First-principles data

ScSe (scandium monoselenide) in P-6m2, #187 / PET-OMAD-S (machine-learned potential) / Hill shear modulus 57.56 GPa / E_Hill 140.6 GPa / elastic stiffness constant C11 141.6 GPa / elastic stiffness constant C12 35.16 GPa / elastic stiffness constant C13 55.98 GPa / elastic stiffness constant C33 193.7 GPa
Nb2WMo3 in Cmm2, #35 / DFT (r2SCAN) / average volume per atom 16.4 A^3/atom
Rb2LiInF6 in Fm-3m / hybrid DFT (HSE06) (remark: without LO-TO splitting) / ω_max(Γ) 492 1/cm
ZnCdAt4 in P2221, +5.4% shear strain between [010] and [001] / r²SCAN+D3(BJ) / strain energy Es 4.116 meV per atom / σ_shear 0.586 GPa
MgCuP in P4/nmm, #129 / DFT (r2SCAN) / ΔEf -0.49 eV per atom
BaCaIr2N2 in P-4m2 / DFT (r2SCAN) (remark: doubtful: two programs disagree under PBEsol) / intraband plasma energy for polarisation parallel to the c axis 1.131 eV / ρλ along the c-axis 189.2 10⁻¹⁶ Ω m²
LaBr2 (lanthanum dibromide) in R3m, #160, +2.4% equibiaxial strain in (0001) / vdW-DF-cx (remark: doubtful: the average over energy may be far from the value at the Fermi level itself, and can even change the other way) / electronic DOS in a window of about ±0.2 eV centered on the Fermi energy 1.462 states/eV per atom
Cs3ClI2 in P-3m1, #164 / TM / me* 0.38 mₑ
FeZn2Cu in P4/mmm, #123 / DFT (r2SCAN) / lowest optical phonon frequency at Γ (imaginary shown as negative) 122.5 1/cm
ZrTiCo2Cu2In2 in P-4m2, #115 / DFT (PBEsol) / elastic stiffness constant C33 197.5 GPa / elastic stiffness constant C44 67.10 GPa / νH 0.351 / isotropic aggregate VP 5.067 km/s / transverse acoustic velocity vT in polycrystalline form 2.429 km/s / Debye characteristic temperature from elastic data 331.9 K
Y2NBr3 in C2/m, #12 / DFT (PBEsol) / static dielectric constant κ 8.1
ScNi4Au in F-43m, #216 / rVV10 / electronic DOS in a window of about ±0.2 eV centered on the Fermi energy 1.121 states/eV per atom